Calculated properties

With rev-vdW-DF2, we obtain for the reaction Ir(hfac)(CO)2* → Ir(CF3C(O)CC(CF3)O)(CO)2* + H* on Ir(211) precovered with 1.1 hfac per nm² (1.82 nm² cell, hfac: hexafluoroacetylacetonate) (remark: this method missed its lab check on clean surfaces' barriers) an activation barrier relative to the adsorbed reactant of 1.43 eV, a transition-state energy relative to the gas-phase reactant of -2.50 eV and a change in transition-state energy from the clean surface, with both energies relative to the gas of 0.13 eV.
Calculations on the intermediate in the aqueous cleavage of the Si-C bond of Si(OSiH3)(OH)2-CH3 (a cluster model of a low-k organosilicate) by water (helped by ethylenediamine) (3 further explicit waters, etchant at 1 mol/L, associative path; at this point: adduct) with B3LYP-D4/C-PCM yield a Si–C_LG distance (LG: leaving group) of 1.883 Å.
Calculations on an O atom (bonded to 1 In, 1 Ga and 1 Zn; 3.62 Å from the defect) at interstitial H (charge +1; as a hydroxyl; nearest metals Ga at 2.4 Å, Zn at 2.5 Å, In at 2.9 Å, Zn at 3.0 Å and Ga at 3.3 Å) in a-InGaZnO4 (cooling rate 3 K/ps) with r²SCAN (remark: not checked against measurements; a learned potential made the glass; without the cell's charged background, about 0.2 eV higher per unit of positive charge; with the core hole its sign may differ) yield an initial-state O 1s core-level binding energy shift relative to the O average in the defect-free film of 0.13 eV and an O 1s BE shift (initial state only, same atom, defective minus pristine) of 0.00 eV.
With r²SCAN+rVV10, we obtain for a single Ni adatom on the Mg(0001) surface a dTS(ad–Mg), shortest, lowest-barrier hop of 2.42 Å, an adatom z coordinate at the saddle point of the easiest hop, with the clean surface's topmost atom at z = 0 of 1.48 Å and an abs(ms) of the adatom from Hirshfeld partitioning, saddle point of the lowest-barrier hop of 0.00 μ_B.
Calculations on an adsorbed Au monomer at a type-B step (triangular microfacet) on Pd(111) with GGA-PBEsol (remark: the program warned about an electronic state) yield a dNN(Pd) at the step foot of 2.66 Å, an AIM atomic charge at the step's foot of -0.14 e and a size of the Hirshfeld local spin moment at the step foot of 0.00 μ_B.
With r²SCAN ΔSCF on r²SCAN+rVV10 geometries, we obtain for a Ta atom (in Cl4Ta; bonded to 4 Cl, and to O of the surface) of the adsorbed product of the step O-H* + TaCl5 → O-TaCl4* + HCl on hydroxylated h-La2O3(0001) with 10.0 OH nm⁻² (coverage 0.83 per nm²) (remark: its lab check passed, but had no case like this; one of several forms of this termination; the surface is metastable, as it has a lower form; its calibration, in a metal, may not carry over; the product may have lower forms; a little less sure, as it converged slowly; less sure for a transition metal in a compound) a binding energy Eb of the tantalum 4f7/2 level with respect to the vacuum level of the surface without adsorbates (calibrated to one measured line) of 31.07 eV.
With optB88-vdW on rev-vdW-DF2 geometries, we obtain for an ordered monolayer of the sulfonic acid C6H6O3S (R-SO3H → RSO3* + H*, R = phenyl, H* on a surface anion) on bare monoclinic HfO2(001) substrate (3.79 molecules per nm², 2 per cell) (remark: this kind of calculation missed its lab check; such changes were mostly too negative; the surface may rebuild to a lower form) a work function change upon coating (vacuum level shift, no band bending) of -1.86 eV.
Calculations on the reaction Ru(C2H5)Cp(CO)2* → Ru(cyclo[CCHCHCHCH])(C2H5)(CO)2* + H* on Ru(10-15) precovered with 8.9 CO per nm² (1.69 nm² cell) with r²SCAN+rVV10//rev-vdW-DF2 (remark: the same calculation in rev-vdW-DF2 missed its lab check on clean surfaces' barriers; the barrier may be far too high, as the path may not begin at the reactant's lowest pose; any barrier to entering the layer is left out) yield a transition-state energy relative to the gas-phase reactant of -2.02 eV.
With r²SCAN, we obtain for an extra Ir atom in phosphosilicate glass with one P to eight Si (charge +2, mean over cells' lowest sites) (remark: this method missed its lab check; the glass is a bond-switching model) a separation of the iridium atom from its closest neighbor of 2.00 Å.
Calculations on GaP (F-43m) with Zn on 3.12% of the Ga sites (7.7×10²⁰ cm⁻³) (periodic array of neutral dopants, at the undoped r2SCAN lattice, no spin-orbit coupling) with r²SCAN (remark: the same calculation in HSE06 missed its lab check) yield a computed Eg(doped) − Eg(undoped), taken between host-like band edges of -0.028 eV.
Calculations on the band of the antisymmetric Mo-C stretch of C bonded to three Mo, O and W (the 3rd highest in wavenumber of 3 such; one mode per cell) at the reacting site after the step W(CO)6 → W(CO)5* + CO* on bare Mo(110) (1.1 nm² cell) with GGA-PBEsol (remark: not checked against measurements; the product may have lower forms) yield an IR band intensity per simulation cell (electric field along the surface normal) of 0.0 km/mol.
With r²SCAN, we obtain for the polar Pca2₁ phase of Hf0.5Zr0.5O2 with 18.8 cat.% Tb and compensating vacancies on 4.69% of O sites (stress-free, one quasi-random Hf13Zr13Tb6O61 cell, single domain, axis 1 the long one and 3 along the polarization as counted from fluorite) (remark: not checked against measurements; the polar phase is strongly distorted; a more distorted form of the stress-free polar phase is lower) a d33 piezoelectric coefficient of -0.7 pm/V, a d31 piezoelectric coefficient of 1.6 pm/V, a d32 piezoelectric coefficient of -1.5 pm/V, a d15 piezoelectric coefficient of 0.9 pm/V, a d24 piezoelectric coefficient of 10.4 pm/V and a film piezoelectric modulus d33,f under substrate clamping, along c of -0.87 pm/V.
With HSE06-D3(BJ) on r²SCAN+rVV10 geometries, we obtain for one Br atom on free-standing graphene with a single C vacancy whose 3 rim atoms are replaced by N (remark: r2SCAN+rVV10 missed the one such barrier measured; bonds of the sheet break open; partly strain, at r2SCAN+rVV10's lattice constant) a ΔE from the free atom to the saddle point for through-sheet diffusion of 5.64 eV, an energy relative to ½ Br2 at the transition state for passing through of 6.79 eV and a transition-state energy for passing through, relative to an adatom on the pristine sheet of 6.22 eV.
Calculations on the gas-phase ligand exchange Hf(N(CH3)2)3Cp + AlCl3 → Hf(N(CH3)2)2CpCl + Al(N(CH3)2)Cl2 with PBE0-D3(BJ)//ωB97X-D3(BJ) (remark: not checked against measurements) yield an enthalpy of reaction at 298 K of -65.1 kJ mol⁻¹.
Calculations on Cl on C's site next to Sc on Si's site in 4H-SiC (P63mc) (4H polytype, charge +1, spin 1/2, on the quasi-cubic site of C and the quasi-cubic site of Si, about Cs symmetry, nucleus: Si with 4 C at 1.89 to 1.90 Å and 1 Si at 2.61 Å, 2.61 Å from the atom with the most spin, mean of 2 alike) with PBEsol on HSE06 geometries (remark: the isotropic part lacks core polarization) yield a Fermi-contact hyperfine coupling a for silicon-29 of -17.5 MHz and an axial spin-dipolar term b of the ²⁹Si A-tensor (A∥ = a_iso + 2b) of -1.77 MHz.
With r²SCAN with semicore states, we obtain for an O atom (bonded to 3 In and 1 Zn at 2.12 to 2.41 Å) in amorphous In-Ga-Zn oxide (In:Ga:Zn = 1:3:6) (defect-free, quenched sample 6) (remark: such values missed their lab check; a learned potential made the glass; the sign means little, as η is near 1) a ¹⁷O quadrupole coupling C_Q (eQV_zz/h) of 4.04 MHz.
With rev-vdW-DF2//r²SCAN+rVV10, we obtain for the etch step (*O)SiCl3 + HCl(g) + H2O(g) → *OH + H2O(g) + SiCl4(g) (HCl breaking the last Si-O back bond, with H2O as the proton's relay; once the site has reacted with 2 HCl) on (101)-oriented α-cristobalite SiO2 with 4.9 single surface silanol groups per square nanometer (1.63 nm² cell) (remark: not checked against measurements) a net energy change from isolated reactants to isolated products of 0.48 eV, a ΔE_rxn (separated reactants → separated products, best site found) of 0.40 eV, a final-state energy relative to the separated reactants (products still adsorbed) of -0.56 eV and a combined desorption energy of the two volatile products of 1.04 eV.
Calculations on interstitial H near the interface of Al2O3 on cation-terminated In0.5Ga0.5As(001) (0.6 Å into the amorphous Al2O3 from interface 1, the upper cation-terminated (001) face of In0.5Ga0.5As against Al2O3, bonded to 1 O at charge +1, bonded to 1 O at charge -1) with r²SCAN (remark: one site in one model; one charge is only metastable; includes a wider rearrangement of the stack; the H stays a proton, with its electrons on the stack's own atoms; the same calculation in HSE06 missed its lab check) yield a thermodynamic charge transition level ε(+1/-1) referenced to the In0.5Ga0.5As valence band maximum of 0.94 eV.
With r²SCAN-D4/SMD//B3LYP-D4 with 12 explicit outer waters, we obtain for the aqueous equilibrium [Sr(H2O)9]²⁺ + C10H12N2O8⁴⁻ ⇌ [Sr(C10H12N2O8)(H2O)3]²⁻ + 6 H2O (ligand, in any protonation state: ethylenediaminetetraacetate) (remark: the same calculation in ωB97M-V/SMD missed its lab check; the method's mean absolute error on like measurements is 2.9 log units) a log K for binding at 25 °C of 22.0.
With r²SCAN+rVV10, we obtain for a supported Fe_4 cluster on 1L PtSe2 (1T polytype) (unreacted with the surface) (remark: this method missed its lab check; rests on an intact structure that is metastable against reacting with the surface; the flat form isn't level) a relative energy of the upright or heaped isomer with respect to the flat-lying isomer of -0.27 eV.
With r²SCAN ΔSCF, we obtain for the Zn-F pair (Zn_Al–F_O) in α-Al2O3 (charge -2, atom: Zn with 3 O at 1.98 to 2.53 Å and 1 F at 2.17 Å, part of the defect) (remark: such values missed their lab check, which had only other elements) a Zn 2p BE shift referenced to the zinc-on-aluminum defect with charge -1 of -0.44 eV, an initial-state component of the Zn 2p XPS chemical shift, referenced to zinc substituting for aluminum in the -1 charge state of 0.40 eV and a final-state contribution to the Zn 2p core-level shift relative to Zn on the Al site in charge state -1 of -0.84 eV.
Calculations on an ordered monolayer of the alkyne C14H26 (R-C≡CH → RCC* + ½ H2, R = dodecyl) on pristine Au(111) (4.58 molecules per nm², 1 per cell) with optB88-vdW on rev-vdW-DF2 geometries (remark: this kind of calculation missed its lab check; such changes were mostly too negative; noisy by about 0.05 eV; without the herringbone reconstruction) yield a work function shift ΔΦ on coating of -2.16 eV.
With r²SCAN on a learned potential's geometries, we obtain for an added helium atom in amorphous Ta4N5 (mean over cells) (remark: a learned potential made the glass; too high, as those sites weren't relaxed in DFT) a median energy of its other sites above the most stable of 1.90 eV.
With rev-vdW-DF2, we obtain for GaMe3 adsorbed on bare tetragonal W2N(001), of the β-Mo2N type (coverage 0.68 per nm², intact) (remark: the same calculation in r2SCAN+rVV10 missed its lab check; the surface is metastable, as it has a lower form; at best metastable, as a reacted form is lower in r2SCAN+rVV10) an adsorption energy E_ads (negative = exothermic) of -1.15 eV.
With HISS, we obtain for an N vacancy near the interface of Si3N4 deposited on the polar faces of GaN (1.5 Å into the amorphous Si3N4 from interface 1, the Ga face, (0001), of GaN against Si3N4) (remark: one site in one model; a metastable level in HSE06; the defect moves or rebonds away from this site; the same calculation in HSE06 missed its lab check) a thermodynamic charge transition level ε(+1/0) referenced to the GaN valence band maximum of 3.07 eV and a thermodynamic charge transition level ε(0/-1) referenced to the GaN valence band maximum of 2.37 eV.
Calculations on an In atom (neighbours O at 2.11, 2.19, 2.19, 2.19 and 2.25 Å; H at 1.89 Å; nearest metal Ga at 3.07 Å; 1.89 Å from the defect) at an O vacancy holding one H (charge -1; as H on metal; the missing O was bonded to 2 In and 1 Ga; nearest metals In at 1.9 Å, In at 2.1 Å, Ga at 2.4 Å, Ga at 3.3 Å and Ga at 3.4 Å) in amorphous oxide with a metal composition of In:Ga:Zn = 3:2:1 with r²SCAN ΔSCF (remark: not checked against measurements; a learned potential made the glass; it may ionize in a larger cell; metals trap two of the electrons, and in HSE06 such forms are almost never as stable as charge +1; without the cell's charged background, about 0.2 eV higher per unit of positive charge) yield an EB(In 3d) − ⟨EB(In 3d, defect-free film)⟩ of -0.29 eV.
Calculations on an O atom (bonded to 2 In and 1 Ga; 2.69 Å from the defect) at an O vacancy holding one H (charge +1; as H on metal; the missing O was bonded to 2 In and 2 Ga; nearest metals Ga at 1.9 Å, Ga at 2.4 Å, In at 2.4 Å, In at 2.8 Å and In at 3.4 Å) in amorphous oxide with a metal composition of In:Ga:Zn = 2:3:1 with r²SCAN (remark: such values missed their lab check; a learned potential made the glass) yield a ¹⁷O quadrupole coupling C_Q (eQV_zz/h) of 5.71 MHz and a quadrupolar asymmetry parameter ηQ of 0.27.
Calculations on the reaction Ti-O + CH3OH → Ti-OCH3 + H-O of one molecule with one Ti-O bond in TiO2 glass (at one 1.97 Å bond picked as typical, with the attacked Ti bonded to 6 O, and the leaving O to 3 Ti at angles of 102° and 145° to the bond) with PBE0-D3(BJ) on r²SCAN+rVV10 geometries (remark: barely checked against measurements; a learned potential made the glass; other bonds change too; probably about 0.2 eV too low, to judge by coupled cluster on molecules; the search is unsure in glasses with a metal; the attacked bond doesn't fully break) yield a saddle-point energy (isolated molecule + pristine glass taken as zero) of 3.15 eV.
With r²SCAN, we obtain for Ru at the coincidence interface of Mo(110) with Si-terminated 3C-SiC(111) (most stable site, one solute atom per 0.84 nm², matched at 6:5 surface cells, rotated by 19.5°, SiC strained by 2.3% and 0.2%) (remark: an idealized interface, with no sites tried inside the SiC) a shortest Ru–Mo interatomic distance involving the solute of 2.40 Å, a shortest Ru–Si interatomic distance involving the solute of 2.49 Å, a shortest Ru–C interatomic distance involving the solute of 2.53 Å, a Bader charge of solute Ru of -0.59 e, a Hirshfeld magnetic moment of the ruthenium solute of 0.00 μ_B and a volume of the Voronoi polyhedron around the Ru solute of 16.3 Å^3.
Calculations on an H atom (of a hydroxyl; nearest O at 0.973 and 2.16 Å; its O has Ga at 1.84 Å (which has 4 O), Zn at 2.00 Å (4 O)) at interstitial H (charge +1; as a hydroxyl; nearest metals Ga at 2.5 Å, Zn at 2.6 Å, Ga at 3.2 Å, Zn at 3.3 Å and Ga at 3.3 Å) in amorphous gallium-zinc oxide (2:1 Ga:Zn) with r²SCAN (remark: such values missed their lab check, which had only other elements; a learned potential made the glass; includes a lasting rearrangement of the glass) yield a C_Q(²H) of 0.272 MHz and a quadrupolar asymmetry parameter ηQ of 0.07.
With rev-vdW-DF2, we obtain for CH3OH adsorbed on Si/Ti-terminated C54-TiSi2(131) (axes a < b < c) a d_min(O–Ti), adsorbate O to surface Ti of 2.12 Å, a C–H bond distance in the adsorbate of 1.10 Å, a C–O bond distance in the adsorbate of 1.45 Å and an O–H bond distance in the adsorbate of 0.98 Å.
With HISS, we obtain for H-decorated P_Si near the interface of a HfO2/SiO2 stack on Si0.75Ge0.25(001) strained to the Si lattice (7.3 Å into the Si0.75Ge0.25 from interface 1, the upper (001) face of Si0.75Ge0.25 against SiO2) (remark: one site in one model; shallow levels aren't counted; the passivant doesn't stay bonded at the defect; its depth differs with its charge) a most stable defect charge state with the Fermi energy at the valence-band maximum of Si0.75Ge0.25 of 2 e and a most stable defect charge when the Fermi energy is at the bottom of the Si0.75Ge0.25 conduction band of 0.00 e.